Calculated properties

Crystal; Symmetry; Functional; Formation energy [eV per atom]
Sc3GaN4; Pm-3m; GGA-PBEsol; -1.56